DFT results

Q: What does TASK give for CaZnOSe (space group P63mc)?
A: The computed TASK band gap indirectness (E_dir − Eg) is 0.00 eV.

Task: estimate the TASK result for La3Ga5O12 (space group Ia-3d).
Answer: computed TASK band gap indirectness (E_dir − Eg) 0.00 eV